cubic Bi2Cs (Fd-3m) was studied in MACE-MPA-0 (machine-learned potential), where its bulk elastic modulus equals 32 GPa.

Ti6Ga2O (Fm-3m) was studied in MACE-MPA-0 (machine-learned potential), where its bulk elastic modulus equals 153 GPa.

Y4CoPtPd (P2/m) was studied in SevenNet-l3i5 (machine-learned potential), where its bulk elastic modulus equals 71 GPa.

Within LDA, hexagonal Ge2Mn3Sn (P6/mmm) is found to have a bulk elastic modulus of 153 GPa.

orthorhombic AuSbTe2 (Cmmm) was studied in WC, where its bulk elastic modulus equals 78 GPa.

CsInBiH (P3m1) was studied in MACE-MPA-0 (machine-learned potential), where its bulk elastic modulus equals 22 GPa.

rhombohedral Cu4RuZn2 (R3m) was studied in PET-OMat-S (machine-learned potential), where its bulk elastic modulus equals 134 GPa.

orthorhombic AlPZr3 (Cmcm) was studied in PBEsol, where its bulk elastic modulus equals 111 GPa.

Within LDA, cubic Be3HgS4 (P-43m) is found to have a bulk elastic modulus of 91 GPa.

Within r2SCAN, cubic CoPbRhTi (F-43m) (remark: not the ground state) is found to have a bulk elastic modulus of 163 GPa.

Within PET-OMAD-S (machine-learned potential), orthorhombic BaGa2Zn (Cmcm) is found to have a bulk elastic modulus of 42 GPa.

Within PBEsol, rhombohedral Co7Pd2Y3 (R-3m) is found to have a bulk elastic modulus of 146 GPa.

Within PET-OMat-S (machine-learned potential), Ta5C3Sb2 (R-3m) is found to have a bulk elastic modulus of 195 GPa.

trigonal AsIn6P3Sb2 (P3m1) was studied in r2SCAN, where its bulk elastic modulus equals 56 GPa.

Within CHGNet 0.3.0 (machine-learned potential), CrTeO6 (P4/mmm) is found to have a bulk elastic modulus of 134 GPa.

rhombohedral Hg2Mg3STe4 (R3m) was studied in PET-OMat-S (machine-learned potential), where its bulk elastic modulus equals 36 GPa.

Within PET-OMat-S (machine-learned potential), orthorhombic AlAs3Ga2 (C222) is found to have a bulk elastic modulus of 62 GPa.

tetragonal Fe2Ni3PtV2 (I4mm) was studied in PBEsol, where its bulk elastic modulus equals 223 GPa.

Within PET-OMat-S (machine-learned potential), trigonal Ge2Sn2TiV3 (P3m1) is found to have a bulk elastic modulus of 108 GPa.

NaAg3HfTe4 (P-43m) was studied in PET-MAD-S 1.6 (machine-learned potential), where its bulk elastic modulus equals 29 GPa.

Ti2ZnGa (P4/mmm) was studied in PET-OMat-S (machine-learned potential), where its bulk elastic modulus equals 112 GPa.

Within SevenNet-0+D3(BJ) (machine-learned potential), orthorhombic BaCdF8H4 (F222) is found to have a bulk elastic modulus of 47 GPa.

Within r2SCAN, orthorhombic AgCdTi4 (Pmmn) is found to have a bulk elastic modulus of 107 GPa.

orthorhombic In2MgN4Zr (Pmm2) was studied in PBEsol, where its bulk elastic modulus equals 147 GPa.

Fe7Pd (I4/mmm) was studied in SevenNet-0 (machine-learned potential), where its bulk elastic modulus equals 163 GPa.

Within r2SCAN, TaCoNiAl5 (Pmm2) is found to have a bulk elastic modulus of 151 GPa.

Within SOGGA11, Cu2Al (I4/mmm) is found to have a bulk elastic modulus of 125 GPa.

monoclinic C4NbTaV2 (C2/m) was studied in PET-OMat-S (machine-learned potential), where its bulk elastic modulus equals 281 GPa.

hexagonal Ga3La3Pd2Rh (P-62m) was studied in PET-OMAD-S (machine-learned potential), where its bulk elastic modulus equals 83 GPa.

rhombohedral MoTi2V3 (R-3m) was studied in r2SCAN, where its bulk elastic modulus equals 171 GPa.

Within PET-OMat-S (machine-learned potential), Cd4Mg3S2Se5 (R3m) is found to have a bulk elastic modulus of 64 GPa.

trigonal CuO2Zn (P3m1) was studied in SevenNet-l3i5 (machine-learned potential), where its bulk elastic modulus equals 110 GPa.